Computed values

| compound | symmetry | case | method | remark | result | measured |
|---|---|---|---|---|---|---|
| GeP | R3m | - | r²SCAN+D3(BJ) | - | lattice constant a 3.614 Å; lattice constant c 23.09 Å; density 3.953 g/cm³; mean distance to the nearest neighbour 2.334 Å; mean spacing of the layers 7.697 Å | GeP (tetragonal high-pressure phase (distorted NaCl), quenched, I4mm): density 4.9 g/cm³ (X-ray density) |
| gamma-nickel orthosilicate | - | chromium dopant on a silicon site (Cr_Si), on 1 of 4 sublattice sites | r²SCAN | - | lattice constant a 8.090 Å; mean distance from the doped site to its 4 nearest neighbours 1.801 Å; change in volume per atom 1.818 % | - |
| Nb-Au compound Nb3Au | P4/mmm | - | r²SCAN | - | lattice constant a 3.378 Å; lattice constant c 6.253 Å; density 11.07 g/cm³; mean distance to the nearest neighbour 2.834 Å; shortest distance between two atoms 2.812 Å | - |
| W3VS7Te | P1 | tantalum dopant on a tungsten site (Ta_W) (next to 6 S), on 1 of 6 sublattice sites | r²SCAN+D3(BJ) | - | lattice constant a 3.237 Å; lattice constant b 5.582 Å; lattice constant c 12.90 Å; mean distance from the doped site to its 6 nearest neighbours 2.436 Å; change in volume per atom 1.042 % | - |
| CaY3Zr2N6 | C2/m | - | r²SCAN | - | lattice constant a 14.67 Å; lattice constant b 3.371 Å; lattice constant c 6.782 Å | - |
| Pt2Sn3 | P63/mmc | Ag substituting for Sn (10-fold site), 5.56% Ag | r²SCAN | - | lattice constant a 4.336 Å; lattice constant c 13.16 Å; mean distance from the doped site to its 10 nearest neighbours 3.030 Å; change in volume per atom -0.774 % | - |
| gallium aluminum arsenide Ga4Al3As7 | C2 | - | GGA-PBEsol | - | lattice constant a 12.69 Å; lattice constant b 5.671 Å; lattice constant c 8.968 Å | - |
| chalcopyrite CuGaSe2 | I-42d | Hf substituting for Cu, 1 in 8 | r²SCAN | - | lattice constant a 5.666 Å; lattice constant c 11.33 Å; mean distance from the doped site to its 4 nearest neighbours 2.546 Å; change in volume per atom 4.218 % | - |
| scandium ruthenium nitride Sc15RuN16 | Im-3m | - | r²SCAN | - | lattice constant a 8.948 Å | - |
| iron pyroborate | P-1 | germanium dopant on a boron site (Ge_B) (site 1 of 2), on 1 of 8 sublattice sites | GGA-PBEsol | - | lattice constant a 3.058 Å; lattice constant b 6.355 Å; lattice constant c 9.343 Å; mean distance from the doped site to its 3 nearest neighbours 1.807 Å; change in volume per atom 3.694 % | - |
| GaAl3N2As2 | P3m1 | - | r²SCAN | - | lattice constant a 3.557 Å; lattice constant c 11.86 Å | - |
| Nb-W-Mo compound NbW5Mo2 | I4/mmm | - | r²SCAN | - | lattice constant a 6.354 Å; lattice constant c 6.359 Å | - |
| lanthanum oxide La4O | R-3m | sulfur dopant on an oxygen site (S_O), on 1 of 7 sublattice sites | GGA-PBEsol | - | lattice constant a 7.295 Å; lattice constant c 8.958 Å; mean distance from the doped site to its 6 nearest neighbours 2.800 Å; change in volume per atom 3.915 % | - |
| scheelite-type calcium molybdate | I4_1/a | cobalt dopant on a calcium site (Co_Ca), Co doping level: 10% | HSE | - | lattice constant a 5.229 Å; lattice constant c 11.37 Å; mean distance from the doped site to its 8 nearest neighbours 2.420 Å; change in volume per atom -1.199 % | - |
| ordered Ge0.75Si0.25 | P2_1/m | - | HSE | - | lattice constant a 6.861 Å; lattice constant b 3.965 Å; lattice constant c 13.01 Å; density 4.617 g/cm³; mean distance to the nearest neighbour 2.408 Å; β of the conventional cell 90.01 ° | - |
| Y-Zn-Ga compound YZn2Ga2 | I4/mmm | - | r²SCAN | doubtful: the k-mesh, or the interpolation on it, may be too coarse | lattice constant a 4.074 Å; lattice constant c 10.79 Å | - |